Calculated properties

## PtNiLa2Si2 (space group Pc, no. 7)
PBEsol results
bulk elastic modulus: 109 GPa

## AuSr2As (space group Fm-3m, no. 225)
r2SCAN results
bulk elastic modulus: 47 GPa